DFT results

According to r2SCAN+rVV10, cubic Eu-Bi compound Eu4Bi3 [I-43d] has a Eu 5d partial density of states at the Fermi level per eV per Eu atom of 0.20, a Eu 4f partial density of states at the Fermi level per eV per Eu atom of 1.87, a Bi 6s partial density of states at the Fermi level per eV per Bi atom of 0.008 and a Bi 6p partial density of states at the Fermi level per eV per Bi atom of 0.37. At the r2SCAN meta-GGA level, trigonal Zn-Ga-Al compound ZnGa4Al7 [P-3m1] shows a Zn 3d partial density of states at the Fermi level per eV per Zn atom of 0.012, a Ga 4s partial density of states at the Fermi level per eV per Ga atom of 0.12, a Ga 4p partial density of states at the Fermi level per eV per Ga atom of 0.23 and an Al 3p partial density of states at the Fermi level per eV per Al atom of 0.22. At the r2SCAN meta-GGA level, TbMg [Pm-3m] shows a Tb 5d partial density of states at the Fermi level per eV per Tb atom of 1.89. According to r2SCAN meta-GGA, monoclinic manganese phosphide Mn4P3 [C2/m] has a Mn 3d partial density of states at the Fermi level per eV per Mn atom of 0.54 and a P 3p partial density of states at the Fermi level per eV per P atom of 0.17. According to r2SCAN meta-GGA, orthorhombic Sr-Pd-In compound Sr2Pd4In3 [Cmce] has a Sr 4d partial density of states at the Fermi level per eV per Sr atom of 0.38, a Pd 4d partial density of states at the Fermi level per eV per Pd atom of 0.21, an In 5s partial density of states at the Fermi level per eV per In atom of 0.068 and an In 5p partial density of states at the Fermi level per eV per In atom of 0.53. According to r2SCAN meta-GGA, U2Cu2As3O [P4/nmm] has a U 6d partial density of states at the Fermi level per eV per U atom of 0.17, a U 5f partial density of states at the Fermi level per eV per U atom of 1.37, a Cu 3d partial density of states at the Fermi level per eV per Cu atom of 0.067, an As 4s partial density of states at the Fermi level per eV per As atom of 0.009, an As 4p partial density of states at the Fermi level per eV per As atom of 0.16 and an O 2p partial density of states at the Fermi level per eV per O atom of 0.021. According to r2SCAN meta-GGA, Sr2Mg2Pd [C2/c] has a Sr 4d partial density of states at the Fermi level per eV per Sr atom of 0.82 and a Pd 4d partial density of states at the Fermi level per eV per Pd atom of 0.13. At the r2SCAN meta-GGA level, hexagonal Y-Ni-Ga compound Y3NiGa5 [P-62m] shows an Y 4d partial density of states at the Fermi level per eV per Y atom of 0.40, a Ni 3d partial density of states at the Fermi level per eV per Ni atom of 0.17, a Ga 4s partial density of states at the Fermi level per eV per Ga atom of 0.014 and a Ga 4p partial density of states at the Fermi level per eV per Ga atom of 0.13. At the r2SCAN meta-GGA level, trigonal C3Ga2N3Ti8 [P-3m1] shows a Ti 3d partial density of states at the Fermi level per eV per Ti atom of 0.58, a Ga 4s partial density of states at the Fermi level per eV per Ga atom of 0.018, a Ga 4p partial density of states at the Fermi level per eV per Ga atom of 0.14, a C 2p partial density of states at the Fermi level per eV per C atom of 0.030 and a N 2p partial density of states at the Fermi level per eV per N atom of 0.053. According to r2SCAN meta-GGA, orthorhombic OSiYb3 [Pnma] has an Yb 5d partial density of states at the Fermi level per eV per Yb atom of 0.063, an Yb 4f partial density of states at the Fermi level per eV per Yb atom of 0.50, a Si 3p partial density of states at the Fermi level per eV per Si atom of 0.042 and an O 2p partial density of states at the Fermi level per eV per O atom of 0.017. According to r2SCAN meta-GGA, BaPt2Ga2 [P4/nmm] has a Ba 5d partial density of states at the Fermi level per eV per Ba atom of 0.43, a Pt 5d partial density of states at the Fermi level per eV per Pt atom of 0.31, a Ga 4s partial density of states at the Fermi level per eV per Ga atom of 0.081 and a Ga 4p partial density of states at the Fermi level per eV per Ga atom of 0.48. According to r2SCAN meta-GGA, tetragonal ordered Mg0.75Zn0.25Pt3 [P4/mmm] has a Pt 5d partial density of states at the Fermi level per eV per Pt atom of 0.91 and a Zn 3d partial density of states at the Fermi level per eV per Zn atom of 0.023. At the r2SCAN meta-GGA level, cubic Tm-Ni-Au compound TmNi4Au [F-43m] shows a Tm 5d partial density of states at the Fermi level per eV per Tm atom of 0.47, a Ni 3d partial density of states at the Fermi level per eV per Ni atom of 1.00 and an Au 5d partial density of states at the Fermi level per eV per Au atom of 0.089. At the r2SCAN meta-GGA level, orthorhombic titanium manganese ruthenium silicide Ti3Mn2RuSi3 [Amm2] shows a Ti 3d partial density of states at the Fermi level per eV per Ti atom of 0.58, a Mn 3d partial density of states at the Fermi level per eV per Mn atom of 0.70, a Ru 4d partial density of states at the Fermi level per eV per Ru atom of 0.52 and a Si 3p partial density of states at the Fermi level per eV per Si atom of 0.11. According to r2SCAN meta-GGA, tetragonal Gd-Pd-Cd compound Gd2Pd2Cd [P4/mbm] has a Gd 5d partial density of states at the Fermi level per eV per Gd atom of 1.00, a Gd 4f partial density of states at the Fermi level per eV per Gd atom of 0.046, a Pd 4d partial density of states at the Fermi level per eV per Pd atom of 0.11 and a Cd 4d partial density of states at the Fermi level per eV per Cd atom of 0.009. According to r2SCAN meta-GGA, hexagonal zirconium iridium boride ZrIr3B4 [P6_3/m] has a Zr 4d partial density of states at the Fermi level per eV per Zr atom of 0.64, an Ir 5d partial density of states at the Fermi level per eV per Ir atom of 0.34 and a B 2p partial density of states at the Fermi level per eV per B atom of 0.16. At the r2SCAN meta-GGA level, tetragonal Y-Rh-Au compound YRhAu2 [P4/mmm] shows an Y 4d partial density of states at the Fermi level per eV per Y atom of 0.090, a Rh 4d partial density of states at the Fermi level per eV per Rh atom of 0.068 and an Au 5d partial density of states at the Fermi level per eV per Au atom of 0.046. According to r2SCAN meta-GGA, tetragonal Sc-Ag-Al compound Sc2AgAl8 [P4/mmm] has a Sc 3d partial density of states at the Fermi level per eV per Sc atom of 0.61, an Ag 4d partial density of states at the Fermi level per eV per Ag atom of 0.074 and an Al 3p partial density of states at the Fermi level per eV per Al atom of 0.24. According to r2SCAN meta-GGA, hexagonal zirconium zinc silicide Zr5ZnSi3 [P6_3/mcm] has a Zr 4d partial density of states at the Fermi level per eV per Zr atom of 1.11, a Zn 3d partial density of states at the Fermi level per eV per Zn atom of 0.013 and a Si 3p partial density of states at the Fermi level per eV per Si atom of 0.17. At the r2SCAN meta-GGA level, orthorhombic Pd-Cu-Al compound PdCuAl [Cmcm] shows a Pd 4d partial density of states at the Fermi level per eV per Pd atom of 0.12, a Cu 3d partial density of states at the Fermi level per eV per Cu atom of 0.077 and an Al 3p partial density of states at the Fermi level per eV per Al atom of 0.27. According to r2SCAN meta-GGA, rhombohedral strontium cobalt silicide SrCo2Si [R-3m] has a Sr 4d partial density of states at the Fermi level per eV per Sr atom of 0.11, a Co 3d partial density of states at the Fermi level per eV per Co atom of 0.30 and a Si 3p partial density of states at the Fermi level per eV per Si atom of 0.23. At the r2SCAN meta-GGA level, rhombohedral scandium tin sulfide Sc2SnS [R3m] shows a Sc 3d partial density of states at the Fermi level per eV per Sc atom of 0.86, a Sn 5s partial density of states at the Fermi level per eV per Sn atom of 0.018, a Sn 5p partial density of states at the Fermi level per eV per Sn atom of 0.27 and a S 3p partial density of states at the Fermi level per eV per S atom of 0.031. At the r2SCAN+rVV10 level, rhombohedral rubidium plutonium hafnium selenide Rb4Pu3HfSe8 [R-3m] shows a Pu 6d partial density of states at the Fermi level per eV per Pu atom of 0.25, a Pu 5f partial density of states at the Fermi level per eV per Pu atom of 2.20, a Hf 5d partial density of states at the Fermi level per eV per Hf atom of 0.45 and a Se 4p partial density of states at the Fermi level per eV per Se atom of 0.031. At the r2SCAN meta-GGA level, tetragonal Mg-Ag-Zn compound Mg3Ag4Zn4 [I4/mmm] shows an Ag 4d partial density of states at the Fermi level per eV per Ag atom of 0.027 and a Zn 3d partial density of states at the Fermi level per eV per Zn atom of 0.004.